Computed values

| Crystal | Space group | Method | Remark | ΔEf [eV atom⁻¹] |
|---|---|---|---|---|
| In4AuSb5 | I-4, No. 82 | BEEF-vdW | - | -0.02 |
| Li2AgInCl6 | R3, No. 146 | r2SCAN | - | -1.51 |
| Cu2CdI4 | I-42m, No. 121 | PBEsol | - | -0.49 |
| ordered Sn0.375Ge0.625 | P-43m, No. 215 | PET-OMat-S (machine-learned potential) | - | 0.04 |
| BaAg2Se2 | P-3m1, No. 164 | PET-OMAD-S (machine-learned potential) | - | -0.85 |
| zirconium(IV) nitride (Zr3N4) | C2/m, No. 12 | MS2 | doubtful: it includes the strain energy of another functional's geometry | -1.67 |
| ordered Mg0.4Zn0.6Te | Imm2, No. 44 | PBEsol | - | -0.56 |
| MgSc2Se4 | I-42m | PBEsol | - | -1.31 |
| Ba4Si3O10 | I4/mmm, No. 139 | LAK | doubtful: it includes the strain energy of another functional's geometry | -2.74 |
| ScTaTiFe3 | I4/mmm | PBEsol | - | -0.32 |
| Al3BN2P2 | Pm, No. 6 | PET-OMat-S (machine-learned potential) | - | -0.70 |
| ScCo2Al | Fm-3m, No. 225 | r2SCAN | - | -0.45 |